Computed values

SnGe (R3̄m, rhombohedral), (0001)-oriented surface, film thickness: 21.2 Å, termination: H
functional: RPBE
electron affinity χ: 4.2 eV

Mg2SSe (P4/mmm), (110) surface, 10.6 Å film
functional: DFT-PBEsol
electron affinity χ: 3.1 eV

Pt4SeS7 (P3m1), sheet, 1 layer
functional: DFT-HSE06
remark: doubtful
electron affinity χ: 4.4 eV

RuS2 (Pnnm), (001) surface, 14.4 Å film
functional: DFT-r2SCAN
electron affinity χ: 4.7 eV

Ag2CO3 (P21/m), (001) surface, 9.8 Å film
functional: DFT (LDA)
electron affinity χ: 5.2 eV

HfTiO4 (Pc), (010) surface, 4.9 Å film
functional: DFT (LDA)
electron affinity χ: 4.6 eV

Rb₂ClI (P4/mmm, tetragonal), (110)-oriented surface, 14.6 Å thick film
functional: PBE+D3(BJ)
electron affinity χ: 1.7 eV

InGaP₂ (Pmn2₁, orthorhombic), (100)-oriented surface, 8.0 Å thick film
functional: DFT-PBEsol
electron affinity χ: 4.0 eV

4H-SnS₂, 2D form, 2-layer stack
functional: PBEsol+D3
electron affinity χ: 5.6 eV
experimental value: SnS2 (P-3m1): electron affinity 4.16 eV (single crystal, 300 K, slight surface contamination, possible band bending, XPS and IPES)

SiC (P-6m2), (11-20) surface, 6.2 Å film
functional: HSE03
electron affinity χ: 4.3 eV
experimental value: SiC (4H, P63mc): electron affinity 3.6 eV

In2SbBi (R3m), (11-20) surface, 4.8 Å film
functional: PW91
electron affinity χ: 3.5 eV

ReAg2Cl6 (R-3), sheet, 1 layer
functional: HSE06@PBE
electron affinity χ: 4.8 eV

In₂Ga₃P₅ (Cm, monoclinic), (010)-oriented surface, 8.0 Å thick film
functional: DFT-PBE
electron affinity χ: 4.0 eV

monoclinic GaTe (C2/m), sheet, 1 layer
functional: r2SCAN+D3(BJ)
electron affinity χ: 3.7 eV

Sn₄PbS₃Te₂ (R3m, rhombohedral), (112̄0)-oriented surface, 8.6 Å thick film
functional: DFT-PBE
electron affinity χ: 3.6 eV

Mg2ZnO3 (Immm), (001) surface, 4.5 Å film
functional: DFT-PBE
electron affinity χ: 3.5 eV

orthorhombic tridymite (SiO₂) (C222₁, orthorhombic), (110)-oriented surface, 4.4 Å thick film
functional: BLYP
electron affinity χ: 2.5 eV
experimental value: SiO2 (amorphous): electron affinity 0.9 eV (300 K, approximate)

ZrPtS2Se2 (Pm), sheet, 2 layers
functional: optB88-vdW
remark: doubtful
electron affinity χ: 5.0 eV

As2Se3 (C2/m), sheet, 2 layers
functional: r2SCAN+D4
electron affinity χ: 4.4 eV

Sb₂STe₂ (R3m, rhombohedral), 2D form, 1 monolayer
functional: DFT (LDA)
remark: doubtful
electron affinity χ: 5.1 eV

beta-Si₃N₄, (0001)-oriented surface, 7.3 Å thick film
functional: PBE0@PBE
electron affinity χ: 3.0 eV
experimental value: Si3N4 (amorphous): electron affinity 2 eV

Ga₂Al₃P₂As₃ (Imm2, orthorhombic), (100)-oriented surface, 4.0 Å thick film
functional: DFT-PBE
electron affinity χ: 3.7 eV

NaLiCl2 (P4/mmm), (110) surface, 8.1 Å film
functional: DFT-r2SCAN
electron affinity χ: 0.9 eV

InSbTe3, sheet
functional: DFT-HSE06
remark: doubtful
electron affinity χ: 4.4 eV

YPbPSe (P4/mmm), (110) surface, 8.9 Å film
functional: DFT-PBE
electron affinity χ: 3.3 eV

GaAl₃Sb₄ (R3m, rhombohedral), (112̄0)-oriented surface, 8.8 Å thick film
functional: DFT (LDA)
electron affinity χ: 4.1 eV

GaS (P6₃mc, hexagonal), 2D form, 2-layer stack
functional: PBE+D3(BJ)
electron affinity χ: 3.9 eV

Janus SnSSe, 2D form, 3-layer stack
functional: r2SCAN+rVV10
remark: doubtful
electron affinity χ: 5.8 eV

Ag₂HgSiTe₄ (I4̄2m, tetragonal), (100)-oriented surface, 9.4 Å thick film
functional: HSEsol
electron affinity χ: 4.8 eV

GeSiO₄ (P2₁/c, monoclinic), (001)-oriented surface, 4.7 Å thick film
functional: DFT-PBEsol
electron affinity χ: 4.0 eV

LaY3O6 (P3m1), (11-20) surface, 7.4 Å film
functional: HSE06+D3(BJ)
electron affinity χ: 1.1 eV

β-Y2Si2O7 (C2/m), (110) surface, 5.4 Å film
functional: HSE06@PBE
electron affinity χ: 2.1 eV